Zr$_5$GaSn$_3$ (P6$_3$/mcm) | r2SCAN | R at λ = 450 nm 45 % | R at λ = 550 nm 49 % | R at λ = 633 nm 50 % | R at λ = 650 nm 50 %
Y$_3$ZnIn$_2$ (P$\bar{3}$m1) | r2SCAN | R at λ = 450 nm 58 % | R at λ = 550 nm 57 % | R at λ = 633 nm 58 % | R at λ = 650 nm 58 %
Ti$_6$Ir$_7$Ga$_{16}$ (Fm$\bar{3}$m) | r2SCAN | R at λ = 450 nm 49 % | R at λ = 550 nm 59 % | R at λ = 633 nm 61 % | R at λ = 650 nm 61 %
ScTiCu$_4$ZnGa (P4/mmm) | r2SCAN | R at λ = 450 nm 38 % | R at λ = 550 nm 40 % | R at λ = 633 nm 46 % | R at λ = 650 nm 48 %
TiV$_3$Al$_2$C$_2$ (P3m1) | r2SCAN | R at λ = 450 nm 47 % | R at λ = 550 nm 47 % | R at λ = 633 nm 45 % | R at λ = 650 nm 46 %
Zr$_2$In$_3$ (Fdd2) | r2SCAN | R at λ = 450 nm 48 % | R at λ = 550 nm 49 % | R at λ = 633 nm 52 % | R at λ = 650 nm 53 %
Ti$_2$V$_3$Co (R$\bar{3}$m) | r2SCAN | R at λ = 450 nm 55 % | R at λ = 550 nm 61 % | R at λ = 633 nm 65 % | R at λ = 650 nm 66 %
MnRhIrAl (F-43m) | r2SCAN | R at λ = 450 nm 49 % | R at λ = 550 nm 52 % | R at λ = 633 nm 51 % | R at λ = 650 nm 51 %
Nb$_2$V$_3$Ge (R$\bar{3}$m) | r2SCAN | R at λ = 450 nm 54 % | R at λ = 550 nm 61 % | R at λ = 633 nm 62 % | R at λ = 650 nm 61 %
Y$_4$AsPS$_2$ (P2/m) | r2SCAN | R at λ = 450 nm 24 % | R at λ = 550 nm 16 % | R at λ = 633 nm 4 % | R at λ = 650 nm 3 %
YScNiRh (F$\bar{4}$3m) | r2SCAN | R at λ = 450 nm 36 % | R at λ = 550 nm 37 % | R at λ = 633 nm 47 % | R at λ = 650 nm 48 %
PdGa$_6$Al (C2/m) | r2SCAN | R at λ = 450 nm 74 % | R at λ = 550 nm 73 % | R at λ = 633 nm 72 % | R at λ = 650 nm 72 %